First-principles data

Formula	Space group	Theory	Remark	Result
MgCdZn₂Te₄	Cm, #8	MACE-MPA-0 (machine-learned potential)	-	lowest optical phonon at the zone centre (negative if imaginary) 32.45 cm⁻¹
Na₂ZnGeO₄	C2/m, #12	PBE	-	lowest optical phonon at the zone centre (negative if imaginary) 146.2 cm⁻¹
Sc5InN6	C2/m	PBE	-	lowest optical phonon at the zone centre (negative if imaginary) 149.9 cm⁻¹; mean electronic relative permittivity 9.973
Pb₃S₂Se	P-3m1, #164	PBE	-	lowest optical phonon at the zone centre (negative if imaginary) 28.76 cm⁻¹
HfTi₂N₃	P-3m1, #164	SevenNet-l3i5 (machine-learned potential)	-	lowest optical phonon at the zone centre (negative if imaginary) 123.9 cm⁻¹
K₅Sr₂Bi₃	I4/mmm, #139	PBEsol	-	lowest optical phonon at the zone centre (negative if imaginary) 27.45 cm⁻¹
CoNiGeSi	P21/m	PBEsol	-	lowest optical phonon at the zone centre (negative if imaginary) 122.3 cm⁻¹
In₃Ga₂As₅	Cm, #8	PBE	-	lowest optical phonon at the zone centre (negative if imaginary) 47.50 cm⁻¹
WMoS₂Se₂	Pm, #6	PET-OMAD-S+D3(BJ) (machine-learned potential)	-	lowest optical phonon at the zone centre (negative if imaginary) 32.63 cm⁻¹
Pd₂GeSi	P2₁/m, #11	MACE-MPA-0 (machine-learned potential)	-	lowest optical phonon at the zone centre (negative if imaginary) 81.34 cm⁻¹
Si3GeSn2	I-4m2	PBEsol	-	lowest optical phonon at the zone centre (negative if imaginary) 60.36 cm⁻¹
LiCuCl₂	P3m1, #156	PBE	-	lowest optical phonon at the zone centre (negative if imaginary) 55.05 cm⁻¹; mean electronic relative permittivity 3.432
NiAgCu₄	Cm, #8	EAM (force field)	doubtful: it relaxed to a cell whose proportions differ from the given one's by over 8%	lowest optical phonon at the zone centre (negative if imaginary) 99.88 cm⁻¹
Fe2Pt3Ni	P2/m	SevenNet-0 (machine-learned potential)	-	lowest optical phonon at the zone centre (negative if imaginary) 48.02 cm⁻¹
Cu₂InAlO₄	P-3m1, #164	PBEsol	-	lowest optical phonon at the zone centre (negative if imaginary) 45.47 cm⁻¹
ScMnAu₄	C2/m, #12	MACE-MPA-0 (machine-learned potential)	-	lowest optical phonon at the zone centre (negative if imaginary) 58.85 cm⁻¹
Ga₃AlN₂P₂	Cm, #8	PET-MAD-S 1.6+D3(BJ) (machine-learned potential)	-	lowest optical phonon at the zone centre (negative if imaginary) 112.0 cm⁻¹
RhCoAl₂	P4/mmm, #123	SevenNet-l3i5 (machine-learned potential)	-	lowest optical phonon at the zone centre (negative if imaginary) 131.9 cm⁻¹
CdZnCl4	C2/m	PET-OMAD-S+D3(BJ) (machine-learned potential)	-	lowest optical phonon at the zone centre (negative if imaginary) 58.28 cm⁻¹
CoNiAl2	P21	PET-OMat-S (machine-learned potential)	-	lowest optical phonon at the zone centre (negative if imaginary) 140.5 cm⁻¹
ScSbSe2Te	R3m	PBE+D3(BJ)	-	lowest optical phonon at the zone centre (negative if imaginary) 52.23 cm⁻¹
In₂GaAsSb₂	P3m1, #156	PET-OMat-S (machine-learned potential)	-	lowest optical phonon at the zone centre (negative if imaginary) 32.37 cm⁻¹
ZrPtSi₂	Pmn2₁, #31	MACE-MPA-0 (machine-learned potential)	-	lowest optical phonon at the zone centre (negative if imaginary) 50.56 cm⁻¹
GaBP₂	P3m1, #156	PBEsol	-	lowest optical phonon at the zone centre (negative if imaginary) 115.4 cm⁻¹